amorphous InGaZnO4 (cooled at 3 K/ps), In atom (neighbours O at 2.10, 2.10, 2.21 and 2.21 Å; H at 1.85 Å; nearest metal Ga at 3.18 Å; 1.85 Å from the defect) at an O vacancy holding one H (charge +1; as H on metal; the missing O was bonded to 3 Ga; nearest metals Ga at 1.6 Å, Ga at 2.1 Å, Ga at 2.7 Å, Ga at 2.8 Å and In at 3.3 Å) | HSE06 on r2SCAN geometries (remark: such values missed their lab check, which had only other elements; a learned potential made the glass; includes a lasting rearrangement of the glass) | indium-115 quadrupolar coupling C_Q: -194 MHz | quadrupolar asymmetry parameter ηQ: 0.81
In₂O₃ (amorphous), In atom (bonded to 6 O; 3.84 Å from the defect) at interstitial H (charge -1; as H on metal; nearest metals In at 1.9 Å, In at 1.9 Å, In at 2.6 Å, In at 2.6 Å and In at 3.8 Å) | HSE06 on r2SCAN geometries (remark: such values missed their lab check, which had only other elements; a learned potential made the glass; usually not the lowest form at this charge) | indium-115 quadrupolar coupling C_Q: 348 MHz
amorphous In-Ga-Zn-O (In:Ga:Zn = 4:2:3), In atom (bonded to 6 O and 1 H; to 6 O without the defect; 2.30 Å from the defect) at an O vacancy holding one H (charge -1; as H on metal; the missing O was bonded to 3 In; nearest metals In at 1.7 Å, In at 2.1 Å, In at 2.3 Å, Ga at 3.0 Å and Zn at 3.1 Å) | HSE06 on r2SCAN geometries (remark: such values missed their lab check, which had only other elements; a learned potential made the glass; it may ionize in a larger cell; metals trap two of the electrons, and in HSE06 such forms are almost never as stable as charge +1) | indium-115 quadrupolar coupling C_Q: -207 MHz
amorphous In-Ga oxide (In:Ga = 1:1), In atom (bonded to 5 O at 2.02 to 2.49 Å), defect-free, quenched sample 3 | DFT-r2SCAN (remark: such values missed their lab check, which had only other elements; a learned potential made the glass) | indium-115 quadrupolar coupling C_Q: 309 MHz | quadrupolar asymmetry parameter ηQ: 0.47
amorphous In-Zn oxide (In:Zn = 1:3), In atom (bonded to 5 O; 3.72 Å from the defect) at an O vacancy holding two H (charge +2; as one H on metal and a hydroxyl; the missing O was bonded to 1 In and 3 Zn; nearest metals Zn at 1.9 Å, Zn at 1.9 Å, In at 2.4 Å, Zn at 2.5 Å and Zn at 3.0 Å) | HSE06 on r2SCAN geometries (remark: such values missed their lab check, which had only other elements; a learned potential made the glass; the sign means little, as η is near 1) | indium-115 quadrupolar coupling C_Q: 284 MHz
amorphous In-Ga-Zn-O (In:Ga:Zn = 10:1:1), In atom (bonded to 5 O and 1 H; to 5 O without the defect; 2.10 Å from the defect) at an O vacancy holding two H (charge 0; as two H on metals; the missing O was bonded to 3 In and 1 Zn; nearest metals In at 2.1 Å, In at 2.2 Å, Zn at 2.3 Å, In at 3.1 Å and In at 3.2 Å) | HSE06 on r2SCAN geometries (remark: such values missed their lab check, which had only other elements; a learned potential made the glass) | indium-115 quadrupolar coupling C_Q: 205 MHz
amorphous ternary oxide containing indium and zinc in a mole ratio of 1 to 1, In atom (bonded to 5 O; 3.80 Å from the defect) at an O vacancy (charge 0; the missing O was bonded to 1 In and 3 Zn; nearest metals In at 1.5 Å, Zn at 1.7 Å, Zn at 2.4 Å, Zn at 2.4 Å and In at 3.4 Å) | HSE06 on r2SCAN geometries (remark: such values missed their lab check, which had only other elements; a learned potential made the glass) | indium-115 quadrupolar coupling C_Q: -144 MHz
amorphous In-Ga-Zn oxide (In:Ga:Zn = 5:1:3), In atom (bonded to 6 O; 2.58 Å from the defect) at an O vacancy holding two H (charge +2; as one H on metal and a hydroxyl; the missing O was bonded to 3 In and 1 Zn; nearest metals In at 2.0 Å, In at 2.5 Å, In at 2.6 Å, Zn at 2.6 Å and In at 3.6 Å) | LAK on r2SCAN geometries (remark: such values missed their lab check, which had only other elements; a learned potential made the glass) | indium-115 quadrupolar coupling C_Q: -132 MHz